Simulation summary

We ran rev-vdW-DF2 on the reaction Ru(EtCp)(dmpd)* → Ru(cyclo[C(CHCH3)CHCHCHCH])(dmpd)* + H* on Ru(0001) precovered with 7.5 O per nm² (1.59 nm² cell, dmpd: 2,4-dimethylpentadienyl) (remark: this method missed its lab check on clean surfaces' barriers; the barrier may be too high, as the path starts above the reactants' lowest state; any barrier to entering the layer is left out) and found that its energy of the transition state relative to the gas-phase reactant is -0.61 eV.
When the reaction AlH3(N(CH3)3)* → AlH3* + N(CH3)3* on Mo(110) precovered with 10.7 F per nm² (1.12 nm² cell) is calculated with optB88-vdW//rev-vdW-DF2 (remark: the same calculation in rev-vdW-DF2 missed its lab check on clean surfaces' barriers; the layer has a lower arrangement that the search missed; the barrier may be too high, as the path starts above the reactants' lowest state; the layer rearranges into a higher form than its reference, and a lower one may exist; only an estimate, as no saddle converged), the energy of the transition state relative to the gas-phase reactant is -1.39 eV.